compound; symmetry; theory; result
GaC5NH5I3; P-1; r²SCAN+rVV10; "effective mass of holes in the [1−10] direction 2.8 m0; hole effective mass along a direction 12° from [110] 42 m0"
InTeSe; P21/c; r²SCAN+rVV10; "b-axis hole effective mass 0.23 m0; hole effective mass at 6 degrees from the direction perpendicular to the bc plane 0.73 m0; hole eff. mass (6° from c) 1.5 m0"
Na3TbBi2Se6; C2/m; r²SCAN+rVV10; "hole eff. mass (4° from a) 0.30 m0; b-axis hole effective mass 0.81 m0; effective mass of holes at 4° to the ab-plane normal 1.5 m0"
C28H22Cl2N4O8Re2; P-1; r²SCAN+rVV10; hole effective mass along a direction 9° from [1−10] 38 m0
Ca4NH5; Immm; DFT (r2SCAN); "hole effective mass along the a axis 4.9 m0; b-axis hole effective mass 10 m0"
KVAsI6; P312; r²SCAN+U+rVV10; "ab-plane hole mass 7.6 m0; hole effective mass along the c axis 8.4 m0"
C4H12O14P2Zn; P-1; r²SCAN+rVV10; "hole effective mass along a direction 3° from [110] 2.5 m0; hole effective mass along a direction 2° from [1−10] 4.5 m0"
Cs2S5; P212121; r²SCAN+rVV10; "b-axis hole effective mass 4.0 m0; hole effective mass along the a axis 9.1 m0; hole effective mass along the c axis 11 m0"
TlVHCl6; P1; r²SCAN+U+rVV10; "hole effective mass along a direction 8° from [1−10] 1.9 m0; hole effective mass along a direction 11° from [10−1] 2.7 m0; hole effective mass along a direction 14° from [111] 17 m0"
Bi2O3; P21/c; DFT (r2SCAN); "hole effective mass at 12 degrees from the direction perpendicular to the bc plane 1.6 m0; hole eff. mass (12° from c) 2.8 m0; b-axis hole effective mass 2.9 m0"
ZnMnF4; Pnc2; r²SCAN+U; "hole effective mass along the c axis 11 m0; hole effective mass along the a axis 13 m0; b-axis hole effective mass 21 m0"
FrKMnCl4; P21/m; r²SCAN+U+rVV10; "b-axis hole effective mass 0.74 m0; hole effective mass along the a axis 15 m0"